Computed values

According to DFT (PBEsol), InScN2 [P4/mmm] (remark: doubtful: it includes the strain energy of another functional's geometry) has an energy of mixing from InN and ScN in the Fm-3m structure of 75.52 meV/atom.